Calculated properties

According to r²SCAN+rVV10, the reaction Zr(OiPr)3* + F* + iPrOH(g) → Zr(OiPr)4* + HF(g) at the added Zr atom (originally bonded to 6 F) on β-ZrF4(100) with one added ZrF4 unit (1.54 nm² cell) (remark: not checked against measurements; a state may be metastable) has a ligand uptake energy (negative = exothermic) of 0.03 eV.
According to r²SCAN+rVV10, the reaction AlCl3(g) → AlCl2* + Cl* (dissociative adsorption; the two halves go to the two atoms of one dimer) at whichever two nearby dimer atoms give the lowest path (bare Ge and bare Ge) on clean Ge(001)-(2×1) surface (in-plane supercell area 2.56 nm²) (remark: the saddle may be that of another motion) has a transition-state interatomic distance of the Al–Ge bond made in the reaction of 2.41 Å, a transition-state interatomic distance of the Cl–Ge bond made in the reaction of 2.20 Å, a d(Al–Cl) at the TS (bond cleaved) of 4.17 Å and a lower-bound estimate of the transition structure's imaginary frequency of 17 cm⁻¹.
At the rev-vdW-DF2//r²SCAN+rVV10 level, initially bare Au(111), after adsorbing 20.6 O per nm² (0.87 nm² cell) (remark: a rebuilt layer, which a real surface needn't reach; r2SCAN+rVV10 missed its lab check on level shifts) shows a Φ of 6.91 eV and a change in work function from the unmodified surface of 1.47 eV.
According to GGA-PBEsol, the band of the Si-N stretch of N bonded to two C, Hf and Si (mixed with the symmetric Si-C stretch of CH3 bonded to Si; symmetric N-C stretch of CH3 bonded to N; one mode per cell) at the reacting site after the step SiMe2(NMe2)2 → SiMe2(NMe2)* + NMe2* on bare m-HfO2(-111) (1.3 nm² per periodic cell) (remark: not checked against measurements; the product may have lower forms; rough, from few k-points) has an IIR per cell (in-plane, x + y) of 15 km/mol.
According to r²SCAN+rVV10//rev-vdW-DF2, the reaction SiH3N(CH3)2* → N(CH3)2* + SiH3* on Si-terminated tetragonal WSi2(112) precovered with 14.5 F per nm² (1.24 nm² cell) (remark: the same calculation in rev-vdW-DF2 missed its lab check on clean surfaces' barriers; the layer has a lower arrangement that the search missed; the barrier may be too high, as the path starts above the reactants' lowest state; the surface itself rearranges; the layer rearranges into a higher form than its reference, and a lower one may exist; may include a further rebuilding of the surface) has a saddle-point energy with respect to the gaseous reactant of 1.63 eV and a transition-state energy relative to that on the clean surface, both referenced to the gas phase of 2.35 eV.
At the PBEsol on r²SCAN geometries level, Be-for-W substitution in amorphous Ta40W35Si25 (average over sites) (remark: not checked against measurements; a learned potential made the glass; only 1 site gave a value; sites were chosen for an easy hop of the host's atom) shows an impurity–vacancy binding energy with a neighboring V_W (positive values mean attraction) of 0.43 eV, a hopping barrier to a neighbouring vacant W site of 2.16 eV and a vacancy-hop activation energy relative to W self-diffusion (migration barrier difference minus binding energy) of -1.00 eV.
At the r²SCAN level, an O atom (bonded to 1 In and 3 Zn; 2.70 Å from the defect) at interstitial H (charge +1; as a hydroxyl; nearest metals Zn at 2.2 Å, Zn at 2.4 Å, Zn at 2.4 Å, Zn at 2.7 Å and In at 2.7 Å) in amorphous In-Zn-O with In:Zn = 1:5 (remark: not checked against measurements; a learned potential made the glass; includes a lasting rearrangement of the glass; without the cell's charged background, about 0.2 eV higher per unit of positive charge; with the core hole its sign may differ) shows an initial-state ΔBE(O 1s) vs. the O mean in the defect-free film of 0.18 eV and an initial-state O 1s core-level binding energy shift relative to the same atom in the defect-free structure of -0.05 eV.
At the r²SCAN+rVV10 level, the band of the Si-O stretch of OH bonded to Si (mixed with the motion of the slab's own bonds; 2 modes per cell) at the reacting site before the step O-HfBr3* + H → O-HfBr2* + HBr (earlier: HfBr4 binds at O-H and loses Br as HBr) on alpha-cristobalite SiO2 (101) surface carrying 4.9 × 10¹⁴ single silanols/cm² (1.6 nm² per periodic cell) shows an average length of the stretching bonds of 1.627 Å, a Cartesian force constant of the bonded pair projected onto the bond axis of 26.4 eV/Å² and a contrib. of named motion to band of 70 %.
At the PBEsol on HSE06 geometries level, a Zn–Ga defect pair (Zn_In–Ga_In) in bixbyite indium(III) oxide (Ia-3) (charge 0, spin 1/2, on the In site with 6 O at a mean 2.18 Å and the In site with 6 O at a mean 2.19 Å, about C1 symmetry, nucleus: Zn with 5 O at 2.00 to 2.30 Å, part of the defect, 2.66 Å from the atom with the most spin) (remark: a lower, rearranged state exists) shows a quadrupole coupling constant of ⁶⁷Zn of -17.3 MHz and an integrated spin magnetization in the atom's Voronoi volume of 0.021 electrons.
According to PBE0-D3(BJ)//ωB97X-D3(BJ), the gas-phase ion-pair formation e⁻ + Sc(NEtMe)2(OH) → Sc(NEtMe)2⁺ (rearranged) + OH⁻ + e⁻ (remark: not checked against measurements) has a 0 K thermochemical limit for the reaction of 8.60 eV.
At the r²SCAN on r²SCAN+rVV10 geometries level, a C atom (in C4H12NSi; bonded to 3 H and C; one of 3 alike) of the adsorbed product of the step SiH2(NHtBu)2 → SiH2(NHtBu)* + NHtBu* on clean TiN(100) slab (coverage 0.86 × 10¹⁴ cm⁻²) (remark: the program warned about the relaxation's electronic state; the product may have lower forms) shows a C Bader charge (ground state) of 0.05 e and an initial-state C 1s CLS range over like atoms (max − min) of 0.31 eV.
According to r²SCAN+rVV10//rev-vdW-DF2, Al(dmap)(CH3) adsorbed on Al/Ni-terminated NiAl(110) precovered with 3.2 Al(CH3) per nm² (0.94 nm² cell, dmap: 1-dimethylamino-2-propoxide) (remark: the same calculation in rev-vdW-DF2 missed its lab check on clean surfaces) has a formation energy (reference states: Al(s), CH4(g), H2O(g), NH3(g), H2(g)) of 2.37 eV and a change in adsorption energy relative to the clean surface (positive = weaker binding) of 0.14 eV.
At the r²SCAN-D4//ωB97X-D3(BJ) level, the silyl-transfer reaction MoO2F2 + Si2Cl6 → MoO2(SiCl3)F + SiCl3F in the gas phase (remark: not checked against measurements) shows an enthalpic barrier at 298 K from infinitely separated reactants along the singlet reaction path of 186.8 kJ/mol.
At the HSE06 on r²SCAN+rVV10 geometries level, the O interstitial at the 180° domain wall on (100) in polar orthorhombic (Pca21) Hf0.5Zr0.5O2 (tetragonal-reversed, polar-in-register wall, cations layered in alternating planes along c, charge -2, position (0, 0, 0.5) of the non-polar parent unit cell, one defect every 51 Å² of wall) (remark: not checked against measurements; uncorrected for its images' field, which can attract the wall) shows a magnitude of ΔE between the domains on either side of the wall of 0.015 eV.
According to HSE06 on r²SCAN geometries, a Zn atom (bonded to 4 O; 2.53 Å from the defect) at an O vacancy holding two H (charge +2; as one H on metal and a hydroxyl; the missing O was bonded to 1 Ga and 3 Zn; nearest metals Ga at 1.6 Å, Zn at 2.1 Å, Zn at 2.1 Å, Zn at 2.6 Å and In at 3.4 Å) in amorphous mixed oxide of indium, gallium and zinc in the atomic proportions 1:3:6 (remark: such values missed their lab check; a learned potential made the glass) has a nuclear quadrupole coupling constant C_Q of ⁶⁷Zn of -29.2 MHz.
At the HSE06 on r²SCAN+rVV10 geometries level, HfO2:La (Pca2₁, 12.5% cation-site substitution, 3.12% of O sites vacant for charge balance) (coherent with the (001) plane of the polar phase at -2% biaxial strain, in its own most stable orientation, one SQS supercell (Hf28La4O62)) (remark: not checked against measurements; the polar phase is strongly distorted) shows a highest occupied state relative to that of the polar Pca2_1 film (anion alignment) of -0.12 eV and a CBO with respect to the polar Pca21 film, aligned at the anions of -0.15 eV.
At the HSE06-D3//r²SCAN+rVV10 level, ZrCp(NMe2)3 adsorbed on amorphous Al2O3 with 7.2 F per nm² (molecularly adsorbed at 0.45 per nm²) (remark: not checked against measurements; one small patch, and a learned potential made the glass; the surface is metastable, as it has a lower form; a bond of the surface opens) shows an adsorption energy E_ads (negative = exothermic) of -2.48 eV.
According to a mean-field microkinetic model on optB88-vdW//rev-vdW-DF2 (worse than guessing on published processes), thermal ALD MoSi2 from MoCl4 + Si2Cl6 + H2 (in that order) on Mo/Si-terminated tetragonal MoSi2(110) (doses: 10 Pa for 2 s then 100 Pa for 10 s then 100 Pa for 10 s, with 5 s purges) (remark: this model missed its lab check; some by-products' volatility is assumed; no growth of MoSi2; that may be false, as this functional puts deposition too far uphill) has a net Mo GPC at 100 °C of 0.040 atoms/nm² and a net Si GPC at 100 °C of 0.079 atoms/nm².
At the transition-state theory with Eckart tunneling on r²SCAN-D4//ωB97X-D3(BJ) level, the ligand-exchange pathway from TaHCl4 + SiH4 to TaH2Cl3 + SiH3Cl in the gas phase (remark: not checked against measurements) shows a log10(k∞/cm³ molecule⁻¹ s⁻¹) at 100 °C of -26.4, a log10(k∞/cm³ molecule⁻¹ s⁻¹) at 200 °C of -23.7, a log10(k∞/cm³ molecule⁻¹ s⁻¹) at 300 °C of -21.9 and a log10(k∞/cm³ molecule⁻¹ s⁻¹) at 400 °C of -20.6.
At the r²SCAN on HSE06 geometries level, N on O's site next to N on O's site in monoclinic ZrO2 (P21/c) (charge +1, spin 1/2, on the O site with 3 Zr at a mean 2.09 Å and the O site with 3 Zr at a mean 2.09 Å, about C1 symmetry) shows a net unpaired spin on all nitrogen atoms combined of 0.82 electrons, a net unpaired spin on all oxygen atoms combined of 0.09 electrons and a net unpaired spin on all zirconium atoms combined of 0.10 electrons.
At the r²SCAN-D4//ωB97X-D3(BJ) level, the homogeneous gas-phase protolytic reaction between SiI2(CH3)2 and HI producing SiI3CH3 and CH4 (remark: the same calculation in ωB97M-V missed its lab check on activation energies) shows an enthalpic barrier at 298 K from infinitely separated reactants along the singlet reaction path of 173.1 kJ/mol.
At the r²SCAN + one-dimensional multiphonon theory with HSE06 coupling level, a substitutional Pd impurity at the Ga site in ZB gallium(III) arsenide (total magnetization (μB): 2 for q = +1, 3 for q = 0) (remark: the spin is unsure; from an extrapolated curve; such values missed their lab check badly, and real capture can be far faster) shows a direct multiphonon hole capture cross-section at 300 K, charge state 0 of 3.7e-14 cm².
According to r²SCAN+rVV10 with HSE06 band edges, a substitutional Pt impurity at the Zn site in ZnTe (zinc telluride) (F-43m) (chemical potentials referenced to the elemental phases) (remark: not checked against measurements) has a formation energy with the Fermi level at midgap of 1.98 eV and a preferred defect charge q with the electron chemical potential at mid-gap of -1 e.
At the harmonic transition-state theory on r²SCAN+rVV10//rev-vdW-DF2 level, SiCl4* → SiCl3* + Cl* on Si-terminated NbSi2(10-12) with 13.7 Si/nm² preadsorbed (slab cell with a surface area of 1.53 nm²) (remark: the same calculation in rev-vdW-DF2 missed its lab check on clean surfaces' barriers; the layer has a lower arrangement that the search missed; may be too fast, as any rise to the separated fragments isn't counted) shows a log10(kf/s⁻¹) at 200 °C of 7.4, a log10(kf/s⁻¹) at 300 °C of 8.2, a log10(kf/s⁻¹) at 400 °C of 8.8 and a log10 of the reactive uptake coefficient per gas-surface collision at T = 300 °C of -3.9.